KTe3 (Cmcm); GGA-PBE; formation energy per atom -0.4 eV atom⁻¹
K4HfWP4 (I222); r²SCAN+rVV10; formation energy per atom -0.6 eV atom⁻¹
NaPtSb (F-43m); GGA-PBEsol; formation energy per atom -0.3 eV atom⁻¹
Nb2Te6I (P21/c); r²SCAN+rVV10; formation energy per atom -0.5 eV atom⁻¹
Cs2Ni3Se4 (Fmmm); r²SCAN; formation energy per atom -0.8 eV atom⁻¹
InSn2IBr4 (I4/mcm); r²SCAN+rVV10; formation energy per atom -0.7 eV atom⁻¹
Pb2IBr2Cl (Pmn2_1); r²SCAN+rVV10; formation energy per atom -1.1 eV atom⁻¹
CoBe3Zn2 (R-3m); r²SCAN; formation energy per atom -0.1 eV atom⁻¹
BaSn3 (Pm-3m); GGA-PBE; formation energy per atom -0.4 eV atom⁻¹ [expt.: BaSn3 (P63/mmc): formation enthalpy = -46.5 kcal/mol (298 K)]
Li4Ba (I4/mmm); r²SCAN; formation energy per atom 0.0 eV atom⁻¹
Ta2ReSe6 (Cm); GGA-PBE; formation energy per atom -0.7 eV atom⁻¹
alpha-cristobalite GeO2; r²SCAN; formation energy per atom -1.7 eV atom⁻¹ [expt.: GeO2 (hexagonal, P3121): formation enthalpy = -557.82 kJ/mol (298 K)]
Ba2P (Pnma); r²SCAN; formation energy per atom -0.9 eV atom⁻¹
Mg3Pd3SnSb2 (I-4m2); GGA-PBEsol; formation energy per atom -0.6 eV atom⁻¹
SrPdCl6 (R-3m); r²SCAN+rVV10; formation energy per atom -1.4 eV atom⁻¹
SrS3O10 (P1); r²SCAN+rVV10; formation energy per atom -1.7 eV atom⁻¹
Sc2CuZn3 (R-3m); r²SCAN; formation energy per atom -0.4 eV atom⁻¹
Li3In2Sn (P-3m1); r²SCAN; formation energy per atom -0.3 eV atom⁻¹
K2BrClF2 (Cm); r²SCAN+rVV10; formation energy per atom -2.0 eV atom⁻¹
Na5LiAl2F12 (R3); r²SCAN; formation energy per atom -3.4 eV atom⁻¹
Sc2ReIn (Fm-3m); r²SCAN+rVV10; formation energy per atom -0.3 eV atom⁻¹
AgSeS (Pmn2_1); GGA-PBEsol; formation energy per atom 0.0 eV atom⁻¹
Sc3Zr (P6_3/mmc); GGA-PBEsol; formation energy per atom 0.0 eV atom⁻¹
SrCu2GeS4 (I222); r²SCAN; formation energy per atom -0.9 eV atom⁻¹
LuMg2SbO6 (R3); HSE06; formation energy per atom -2.6 eV atom⁻¹
CaYPtSi3 (Imm2); r²SCAN; formation energy per atom -0.9 eV atom⁻¹
Na5Ir2HF12 (P1); r²SCAN; formation energy per atom -2.3 eV atom⁻¹
NaAl(SO4)2 (C2/m); r²SCAN; formation energy per atom -2.0 eV atom⁻¹
CaZn4Al8 (I4/mmm); GGA-PBE; formation energy per atom -0.1 eV atom⁻¹
YSbBr3Cl3 (R3); HSE06+D3; formation energy per atom -1.6 eV atom⁻¹
NaCaPdH4 (I4mm); r²SCAN; formation energy per atom -0.4 eV atom⁻¹
LiCoAs (P4/nmm); r²SCAN+rVV10; formation energy per atom -0.5 eV atom⁻¹